Simulation summary

| crystal | space group | case | functional | remark | surface energy [J/m²] |
|---|---|---|---|---|---|
| PtCo3Rh(11-20) surface | R3m | slab thickness = 7.8 Å | MACE-MPA-0 (machine-learned potential) | - | 2.16 |
| Co5V2Ta(100) surface | I4/mmm | slab thickness = 3.6 Å | HSE06 | doubtful: it includes the strain energy of another functional's geometry | 2.93 |
| NiYb | Pnma | (010) surface, 11.7 Å film | LDA | doubtful: it includes the strain energy of another functional's geometry | 1.38 |
| Ca2C2At(010) surface | C2/c | slab thickness = 8.5 Å | r²SCAN+SOC | doubtful: it includes the strain energy of another functional's geometry | 0.65 |
| NiPt2PdGe2(11-20) surface | P3m1 | slab thickness = 4.0 Å | PBEsol | - | 1.59 |
| Co2Fe2Mn3(11-20) surface | R3m | slab thickness = 6.0 Å | MEAM (force field) | - | 1.90 |
| Ta3WMn2 | P4/mmm | (110) surface, 8.7 Å film | PBEsol | - | 3.08 |
| CuCaO2(001) surface | Cmcm | slab thickness = 7.7 Å | r²SCAN+D3(BJ)-ATM | doubtful: it includes the strain energy of another functional's geometry | 1.21 |
| W6Ta5Hf(001) surface | Immm | slab thickness = 20.5 Å | HISS | doubtful: it includes the strain energy of another functional's geometry | 3.38 |
| InMgSrBa(110) surface | F-43m | slab thickness = 5.8 Å | PBEsol | - | 0.50 |
| InAuY(10-10) surface | P-62m | slab thickness = 6.6 Å | HSE06 | doubtful: it includes the strain energy of another functional's geometry | 1.39 |
| V5Cr4Ni | P4/mmm | (110) surface, 8.2 Å film | vdW-DF3-opt2 | doubtful: it includes the strain energy of another functional's geometry | 3.04 |
| Ag3InGa3 | P63/mmc | (0001) surface, 11.9 Å film | r²SCAN | - | 0.52 |
| Ag4YLa5(110) surface | P4/mmm | slab thickness = 10.6 Å | PBEsol | - | 0.86 |
| InRh2La2(100) surface | P4/mbm | slab thickness = 7.6 Å | optB88-vdW | doubtful: it includes the strain energy of another functional's geometry | 1.22 |
| InPt2Mg(100) surface | I4/mmm | slab thickness = 6.2 Å | HSE06 | doubtful: it includes the strain energy of another functional's geometry | 1.28 |
| Co3Mo2Si4(010) surface | Imm2 | slab thickness = 5.8 Å | SevenNet-l3i5 (machine-learned potential) | - | 2.19 |
| Al5Ni2Ta(100) surface | I4/mmm | slab thickness = 7.9 Å | HSE06 | doubtful: it includes the strain energy of another functional's geometry | 1.85 |
| NbCoGe | F-43m | (110) surface, 10.0 Å film | r²SCAN+rVV10 | doubtful: it includes the strain energy of another functional's geometry | 2.93 |
| La2NiGaSi2 | Imm2 | (100) surface, 4.1 Å film | HSE06 | doubtful: it includes the strain energy of another functional's geometry | 1.27 |
| TiCo3 | R-3m | (0001) surface, 6.1 Å film | MEAM (force field) | - | 2.48 |
| Ir2Sr2Si(010) surface | C2/c | slab thickness = 9.2 Å | PBEsol | - | 1.21 |
| PtCuSb(001) surface | Cmce | slab thickness = 12.9 Å | LDA | doubtful: it includes the strain energy of another functional's geometry | 1.79 |
| Ni5Pd4Fe4(100) surface | I4/m | slab thickness = 4.7 Å | PET-OMat-S (machine-learned potential) | - | 1.98 |